Within PBEsol+D3, the (010) surface of Ga3Al3Sb2PAs3 (space group Cm) (6.1 Å film) is found to have a valence band maximum below the vacuum level of 5.12 eV.
Mg2ZrO4 (space group C2/m) was studied in MVS, where its hole effective mass m_h* harmonically averaged over directions equals 0.998 mₑ.
Within DFT-LDA, Pt₃SnSeS₇ (space group #8) (remark: doubtful: it includes the strain energy of another functional's geometry) is found to have a formation energy of -0.50 eV per atom.
a Mg₆Sn₅Bi(001) slab (space group #71) (7.2 Å slab) was studied in DFT-LDA (remark: doubtful: it includes the strain energy of another functional's geometry), where its surface energy γ equals 0.60 J/m^2.
Neutral V_H in cubic perovskite caesium calcium hydride (40-atom supercell, referenced to the pure elements) was studied in AM05 (remark: doubtful: it includes the strain energy of another functional's geometry), where its E_form equals 1.59 eV.
Within HSE, CaAl2Se2Te2 (space group Cccm) is found to have a mass per unit volume of 4.158 g/cc, a mean NN distance of 2.581 Å, a unit cell dimension a of 6.506 Å, a cell length b of 11.36 Å, a unit cell dimension c of 10.96 Å and a mean bond length at the Ca site for 8-fold coordination of 3.330 Å.
V₂Ru₂Ga (space group #63) was studied in r2SCAN+SOC, where its D(E) averaged from about 0.2 eV below to about 0.2 eV above E_F equals 0.443 states/eV per atom.
hexagonal gadolinium sesquioxide (space group #164) was studied in r²SCAN, where its largest local magnetic moment (spin contribution) equals 6.750 Bohr magnetons.